Computed values

Crystal & Symmetry & System & Method & N(E) within ~0.4 eV of E$_F$ [states/eV per atom] \\
\hline
IrPt$_7$ & #225 & neutral antisite Ir on the Pt sublattice (Ir$_{Pt}$) (next to 2 Ir and 10 Pt), 32 atoms per supercell & r²SCAN & 1.425 \\